Simulation summary

ordered In0.125Al0.875N [Cm], point defect Si_N, ordered compound, not a random alloy, Wyckoff site 2a, 4 × Al at d_avg = 1.94 Å
functional: DFT-HSE06
remark: not checked against measurements
photoluminescence linewidth at room temperature for recombination of a valence-band hole with the defect in charge state -1: 0.53 eV

NO adsorbed on the Si-terminated (10-11) surface of hexagonal MoSi2
functional: r2SCAN+rVV10//rev-vdW-DF2
remark: the same calculation in rev-vdW-DF2 missed its lab check on binding energies; some starts fell apart, so it may be short-lived
free energy of adsorption with harmonic vibrational contributions at 200 °C and 10 Pa: -1.34 eV
free energy of adsorption with harmonic vibrational contributions at 300 °C and 10 Pa: -1.07 eV
free energy of adsorption with harmonic vibrational contributions at 400 °C and 10 Pa: -0.81 eV